Crystal; System; Functional; Remark; Result
amorphous SiO₂ with 4.1 OH/nm²; band of the Si-O stretch of OH bonded to Si (one mode per cell) at the reacting site after the step O-H* + (O)2Hf(NEtMe)2* → (O)3Hf(NEtMe)* + HNEtMe (earlier: Hf(NEtMe)4 binds at O-H and loses NEtMe as HNEtMe, then the grafted group loses NEtMe as HNEtMe to another O-H), cell area 1.5 nm²; DFT-PBEsol; "not checked against measurements; one small patch, and a learned potential made the glass; the product may have lower forms"; integrated IR absorption intensity per cell, polarised along the surface normal 12 km/mol
bare β-Si₃N₄ (0001) surface; C atom (bonded to 4 F) of intact adsorbed CF4, adsorbed at a surface density of 0.67 × 10¹⁴ per cm²; r²SCAN ΔSCF on r²SCAN+rVV10 geometries; "not checked against measurements; the surface is metastable, as it has a lower form; at best metastable, as a reacted form is lower; less sure, as electrons probably drifted into a level that the hole pulls down"; "XPS chemical shift of C 1s vs. C bonded to 4 F in CF₄(g) -0.52 eV; C 1s final-state shift (screening part only) vs. C bonded to 4 F in CF₄(g) -2.21 eV"
hydroxylated alpha-Al₂O₃ (0001) carrying 15.3 × 10¹⁴ bridging OH/cm²; band of the antisymmetric deformation of CH3 bonded to Si (6 modes per cell) at the reacting site before the step O-SiMe3* + TiCl4 → O-TiCl3* + SiMe3Cl (earlier: SiMe3(NMe2) binds at O-H and loses NMe2 as HNMe2), cell area 1.4 nm²; DFT-PBEsol; such values missed their lab check in r2SCAN+rVV10; intensity-weighted mean harmonic frequency 1418 cm-1
the reaction HI* → H* + I* on Ni/Si-terminated NiSi(111) precovered with 6.0 I per nm²; 1.16 nm² cell; optB88-vdW//rev-vdW-DF2; "the same calculation in rev-vdW-DF2 missed its lab check on clean surfaces' barriers; the clean surface was searched harder than the layer; the clean surface's value is doubtful"; difference in gas-referenced transition-state energy between the covered and clean surfaces (covered − clean) 0.83 eV